DFT results

At the DFT-r2SCAN level, LaCu2Ag (Cmcm) shows a calculated electronic band gap of 0.00 eV.

At the DFT-HSE06 level, C6H17GeN3S3 (P-1, No. 2) shows a calculated electronic band gap of 4.07 eV.

At the DFT-HSE06 level, K2BiHgO4 (C2, No. 5) shows a calculated electronic band gap of 1.71 eV.

At the DFT-HSE06 level, AgBiMoO5 (C2/c, No. 15) shows a calculated electronic band gap of 1.53 eV.

At the DFT-HSE06 level, Li2FeP2O7 (C2/c, No. 15) shows a calculated electronic band gap of 4.31 eV.

At the DFT-HSE06 level, Cs6SrCl8 (R-3, No. 148) shows a calculated electronic band gap of 6.11 eV.

According to DFT-HSE06, C30H24N4 (P-1, No. 2) has a calculated electronic band gap of 1.10 eV.

According to DFT-HSE06, metavariscite AlPO4·2H2O has a calculated electronic band gap of 7.61 eV.